First-principles data

Ti(CH3)2 on the silicon-terminated (021) surface of C49-phase TiSi2 (lattice parameters a < c < b) by r²SCAN+rVV10//rev-vdW-DF2 (remark: the same calculation in rev-vdW-DF2 missed its lab check; a bond is so stretched that an adsorbate may be little more than its pieces) => energy of formation from Ti(s), CH4(g) and H2(g) -0.18 eV
CCHC(O)CHC/Ru(0001) adsorption system by RPBE//rev-vdW-DF2 (remark: the same calculation in rev-vdW-DF2 missed its lab check) => formation energy relative to CH4(g), H2O(g) and H2(g) 6.89 eV
AlH(Me-amd) adsorbed on Al/Co-terminated CoAl(110), Me-amd: N,N'-dimethylacetamidinate by rev-vdW-DF2 (remark: this method missed its lab check) => ΔE_form (ref. Al(s), CH4(g), NH3(g), H2(g)) 1.02 eV
self-trapped holes (peroxide, charge state +2) in amorphous Ga-Zn-O (Ga:Zn = 2:1), within a few angstroms of a valence-band-edge oxygen atom, originally with zinc neighbors at 1.81, 1.84 and 1.91 Å, Fermi energy at the conduction band edge, with respect to the perfect film by DFT-r2SCAN (remark: a learned potential made the glass; not checked against measurements, and a related check on crystals missed; one site in one model; the holes would rather be in the valence band) => energy of formation for charge state +2 3.98 eV